DFT results

* monoclinic Ba₃Ge₂Se₇ (P2₁/c), K incorporated on the Ba sublattice: the study of a defect (r2SCAN+rVV10, against HSE06's band edges, with one trapped carrier's self-interaction removed) dopant's formation energy in mid-gap -0.44 eV